Simulation summary

With optB88-vdW//r2SCAN+rVV10, we obtain for the reaction O-H* + HfCp(NMe2)3 → O-Hf(NMe2)3* + CpH (HfCp(NMe2)3 = (cyclopentadienyl)tris(dimethylamido)hafnium) on hydroxylated hexagonal La2O3(0001), with 10.0 OH per nm² (1.20 nm² cell) (remark: r2SCAN+rVV10 missed its lab check on barriers; a lower path may exist; other bonds change too; the slab has a lower form; the surface has many forms, and lower ones may exist) a transition-state energy relative to the separated reactants of -0.71 eV.

With optB88-vdW//r2SCAN+rVV10, we obtain for the reaction O-H* + Hf(NMe2)4 → O-Hf(NMe2)3* + HNMe2 (Hf(NMe2)4 = tetrakis(dimethylamido)hafnium) at a full inhibitor layer of benzoic acid (bound by PhCOOH + OH* → C7H5O2* + H2O; 5.0 per nm²) on a-HfO2 (6.7 OH/nm²) (1.19 nm² periodic slab model) (remark: not checked against measurements; from a constrained structure, not a true saddle; one patch of a glass that a learned potential made) a transition-state energy relative to the separated reactants of 8.40 eV, a reaction barrier from the adsorbed state of 9.41 eV and a shift of the transition-state energy by the inhibitor, inhibited less uninhibited surface, each at its best site of 10.41 eV.

Calculations on 3-hexyne adsorbed on native-oxide model for ruthenium consisting of a disordered RuO2 layer on Ru(0001) with 3.8 OH per square nanometre (1.57 nm² supercell, gas pressure 10 Pa) with transition-state theory on rev-vdW-DF2//r2SCAN+rVV10 (remark: not checked against measurements; its electronic state is in doubt; one patch of a glass that a learned potential made) yield a common logarithm of the fraction of sites occupied by the intact molecule at equilibrium at 250 °C, disregarding reactions of -5.7.

With transition-state theory on rev-vdW-DF2//r2SCAN+rVV10, we obtain for tricarbonyl(trimethylenemethane)ruthenium adsorbed on a full inhibitor layer of phenol (bound by phenol → C6H5O* + H*; 1.7 per nm²), less one molecule per cell, on a-Si3N4 with 4.3 NH2/nm² and 4.3 NH/nm² (1.16 nm² periodic slab model) (remark: not checked against measurements; one patch of a glass that a learned potential made; the slab has a lower form; with estimated vibrations) an Arrhenius activation energy of molecular desorption at 250 °C of 0.54 eV, a log10(k_des/s⁻¹) for molecular desorption at 150 °C of 11.1 and a log10(k_des/s⁻¹) for molecular desorption at 250 °C of 12.4.

Calculations on the reaction MoCl5 → MoCl4* + Cl* at a full inhibitor layer of 3-hexyne (bound by hexyne → C6H9* + ½ H2; 3.2 per nm²) on clean c-TaN(100), distorted (1.54 nm² supercell, gas pressure 10 Pa) with transition-state theory on optB88-vdW//r2SCAN+rVV10 (remark: not checked against measurements; each molecule is taken to wait as the bound ion; from a constrained structure, not a true saddle; its electronic state is in doubt; the adsorbed precursor is ionized, so this holds only at about one per cell; the ideal slab's distortion is peculiar to this cell; the inhibitors move aside, over an unknown barrier; the product can fall back, so it assumes a further step that takes 1 s; the top may be a constrained point on the way into the layer; with estimated vibrations) yield a common logarithm of the net per-site reaction rate in s⁻¹ at 250 °C, competition from other reactions ignored of -19.7, a common logarithm of the net per-site reaction rate in s⁻¹ at 400 °C, competition from other reactions ignored of -17.0 and a common logarithm of the net per-site reaction rate in s⁻¹ at 550 °C, competition from other reactions ignored of -16.8.

Calculations on tricarbonyl(trimethylenemethane)ruthenium adsorbed on a full inhibitor layer of benzoic acid (bound by PhCOOH + OH* → C7H5O2* + H2O; 3.4 per nm²), less one molecule per cell, on a-SiO2 (4.1 OH/nm²) (1.45 nm² supercell, gas pressure 10 Pa) with transition-state theory on ωB97M-V//r2SCAN+rVV10 (remark: not checked against measurements; one patch of a glass that a learned potential made; the slab has a lower form; with estimated vibrations) yield a common logarithm of the fraction of sites occupied by the intact molecule at equilibrium at 250 °C, disregarding reactions of -5.9.

With transition-state theory on ωB97M-V//r2SCAN+rVV10 (no better than guessing on published processes), we obtain for the initial uptake of tricarbonyl(trimethylenemethane)ruthenium with no inhibitor on Si0.5Ge0.5(100), with OH on each dimer's Si and H on its Ge, on alternate sides of the row versus amorphous SiO2 with 4.1 OH per nm² (under 10 Pa of precursor) (remark: r2SCAN+rVV10 missed its lab check on sticking probabilities; first steps on ideal surfaces, not a film's selectivity; one patch of a glass that a learned potential made; the reference surface relaxed to a lower form; the slab has a lower form; this approach missed its lab check on selectivity; uptake on hydroxylated SiGe is rough) a log10 of the uptake rate on hydroxylated SiGe over that on SiO2 at 150 °C of -6.2 and a log10 of the uptake rate on hydroxylated SiGe over that on SiO2 at 250 °C of -4.5.

With transition-state theory on optB88-vdW//r2SCAN+rVV10, we obtain for the reaction Hf(OiPr)4 → Hf(OiPr)3* + OiPr* (Hf(OiPr)4 = tetraisopropoxohafnium) at a full inhibitor layer of acetic acid (bound by AcOH → C2H3O2* + ½ H2; 6.7 per nm²) on pristine Cu(111) (1.48 nm² supercell, gas pressure 10 Pa) (remark: not checked against measurements; a higher saddle may lie on the way; a product has no bond to the surface, and might desorb; a surface atom is drawn up, over an unknown barrier; from a constrained structure, not a true saddle; the inhibitors move aside, over an unknown barrier; the product can fall back, so it assumes a further step that takes 1 s; with estimated vibrations) a common logarithm of the net per-site reaction rate in s⁻¹ at 150 °C, competition from other reactions ignored of -19.1, a common logarithm of the net per-site reaction rate in s⁻¹ at 250 °C, competition from other reactions ignored of -16.5 and a common logarithm of the net per-site reaction rate in s⁻¹ at 350 °C, competition from other reactions ignored of -16.0.